Within DD-PBE0 on HSE06 geometries, Ga on the Al site next to a N interstitial (Ga_{Al}–N_{i}) in aluminium nitride (AlN) (charge +2, spin 1/2, about C1 symmetry, nucleus: N with 1 N at 1.18 Å and 2 Al at 1.95 to 2.00 Å, part of the defect, 1.18 Å from the atom with the most spin) is found to have a ¹⁴N isotropic hyperfine coupling constant of 0.23 MHz, an axial part b of the ¹⁴N hyperfine interaction (A∥ = a_iso + 2b) of 16.5 MHz, a C_Q(¹⁴N) of 4.54 MHz and a N↑ − N↓ in the atom's Voronoi cell of 0.255 electrons.
Within r2SCAN+rVV10, the reaction C-C + HBr → C-Br + H-C of one molecule with one C-C bond in hydrogenated amorphous carbon (a-C:H, 36 at.% H, C96H54 cell) (at the bond with the lowest transition state found) (remark: barely checked against measurements; the glass is a bond-switching model; probably about 0.2 eV too low, to judge by coupled cluster on molecules; the molecule may have easier ways to react) is found to have a barrier height from the molecule's lowest-energy configuration adjacent to the bond of 0.75 eV.
Zn on the Al site next to an Al monovacancy (Zn_{Al}–V_{Al}) in sapphire (aluminum(III) oxide) (charge -2, spin 1, about C1 symmetry, nucleus: Al with 6 O at 1.80 to 2.06 Å, 1.87 Å from the atom with the most spin) was studied in DD-PBE0 on HSE06 geometries, where its e²qQ/h of ²⁷Al equals 2.09 MHz and its N↑ − N↓ in the atom's Voronoi cell equals -0.005 electrons.
the gas-phase dissociative electron attachment e⁻ + Ti(NMe2)3(SMe) → Ti(NMe2)3⁻ + SMe was studied in B2GP-PLYP-D3(BJ)//ωB97X-D3(BJ) (remark: not checked against measurements; a ground state's spin is unsure), where its thermodynamic energy threshold E_thr at 0 K equals 3.70 eV.
Vacancy-mediated migration of Re in Ru2Al3 (space group #139) (on Ru's site, paired with a vacancy of Ru) was studied in r2SCAN, where its Q_Bader(Re), lowest-energy state equals -3.43 e, its magnetic moment of Re in the lowest-energy state equals 0 μ_B, its defect-induced volume change upon relaxation, lowest-energy state equals 0.5 Å3, its shortest Re–Al interatomic distance in the most stable configuration equals 2.58 Å and its shortest Re–Ru interatomic distance in the most stable configuration equals 3.10 Å.
Within PBEsol on HSE06 geometries, Hf on the Zr site next to an O interstitial (Hf_{Zr}–O_{i}) in monoclinic zirconium(IV) oxide (charge +1, spin 1/2, about C1 symmetry) (remark: this charge is never the stable one) is found to have a N↑ − N↓ summed over all Hf atoms of 0.00 electrons, a N↑ − N↓ summed over all O atoms of 1.01 electrons and a N↑ − N↓ summed over all Zr atoms of -0.01 electrons.
Within PBEsol ΔSCF on r2SCAN+rVV10 geometries, an O atom (bonded to C, and to Ga of the surface; O-C 1.25 Å, O-surface Ga 1.98 Å) of intact adsorbed Mo(CO)6 on bare β-Ga2O3(010) (coverage 0.73 per nm²) (remark: not checked against measurements; the surface is metastable, as it has a lower form) is found to have a core-level O 1s binding-energy shift relative to O bonded to C in gaseous hexacarbonylmolybdenum of -1.63 eV.
Within HSE06, F on the O site next to Zr on the Hf site (F_{O}–Zr_{Hf}) in m-hafnium(IV) oxide (charge 0, spin 1/2, on the O site with 3 Hf at a mean 2.08 Å, about C1 symmetry, nucleus: Hf with 7 O at 2.05 to 2.28 Å, 3.57 Å from the atom with the most spin) (remark: hardly checked against measurements for such a metal; the isotropic part lacks core polarization) is found to have a hafnium-177 hyperfine interaction tensor eigenvalue closest to zero of 8.06 MHz, an intermediate-magnitude principal value of the ¹⁷⁷Hf hyperfine tensor of 8.68 MHz and a ¹⁷⁷Hf HFC principal value A_ii (greatest in magnitude) of 9.34 MHz.
Within r2SCAN with a full core hole, an O atom (neighbours Zn at 1.90 Å (which has 5 O), Zn at 1.94 Å (4 O), Zn at 1.95 Å (4 O)) in amorphous GaZnO_x (Ga/Zn = 1/1) (defect-free, quenched sample 5, 1 eV broadening, energy scale calibrated to ZnO's measured peak) (remark: not checked against measurements; a learned potential made the glass) is found to have an O K-edge XANES peak height (absolute cross section, peak 1 of 3) of 1.09 Mb, an O K-edge XAS intensity at the top of peak 2 of 3 (as a cross section) of 0.65 Mb and a peak absorption cross section σ_peak at the oxygen K edge (3rd peak out of 3) of 0.48 Mb.
Within r2SCAN+rVV10 on r2SCAN geometries, an extra germanium atom in porous organosilicate glass (SiCOH) with a 2:3 methyl-to-Si ratio (charge 0, mean over cells) (remark: not checked against measurements; the glass is a bond-switching model) is found to have a diffusion barrier for 10 Å of travel starting at the global-minimum site of 2.83 eV.
Within HSE06, an interstitial Pt atom (Pt_{i}) in cubic cadmium monosulfide (space group #216) (with the pure elements as reservoirs) (remark: a lower state may be missing; a hybrid suits this metal reservoir poorly; not checked against measurements) is found to have a formation energy for E_F in the middle of the band gap of 1.53 eV, a preferred defect charge q with the electron chemical potential at mid-gap of 0.00 e, a ΔE_f(q = +2) with the Fermi energy at the VBM of 0.37 eV, a ΔE_f(q = +1) with the Fermi energy at the VBM of 0.68 eV and a ΔE_f(q = 0) with the Fermi energy at the VBM of 1.53 eV.
An In atom (bonded to 6 O; 3.37 Å from the defect) at an O vacancy holding two H (charge 0; as two H on metals; the missing O was bonded to 3 In and 1 Ga; nearest metals Ga at 1.8 Å, In at 2.3 Å, In at 2.4 Å, In at 2.5 Å and In at 3.6 Å) in amorphous 10:1:1 indium-gallium-zinc oxide was studied in HSE06 on r2SCAN geometries (remark: such values missed their lab check, which had only other elements; a learned potential made the glass; includes a lasting rearrangement of the glass), where its QCC C_Q for In-115 equals -451 MHz.